Computed values

A Ga atom (bonded to 4 O; 3.04 Å from the defect) at interstitial H (charge +1; as a hydroxyl; nearest metals Ga at 2.3 Å, Ga at 2.4 Å, In at 2.6 Å, Ga at 3.0 Å and Ga at 3.0 Å) in a-InGaZnO4 obtained at a quenching rate of 3 K ps⁻¹ was studied in r2SCAN meta-GGA (remark: not checked against measurements; a learned potential made the glass; without the cell's charged background, about 0.2 eV higher per unit of positive charge; with the core hole its sign may differ), where its initial-state Ga 1s binding-energy shift (relative to its element's mean in the defect-free film) equals 0.20 eV and its initial-state Ga 1s binding-energy shift (relative to the same atom without the defect) equals 0.14 eV.